Crystal & Symmetry & System & Theory & Average nearest-neighbor distance [angstrom] & Film thickness t from the outermost nuclear positions [angstrom] & Closest atom–atom distance [angstrom] \\
\hline
CoNi & P$\bar{6}$m2 & (11$\bar{2}$0) surface plane, 4.9 Å thin film & PBEsol & 2.371 & 3.534 & 2.347 \\
NbGe2 & I4/mmm & (001) surface, 4.2 Å film & PBEsol & 2.612 & 2.569 & 2.569 \\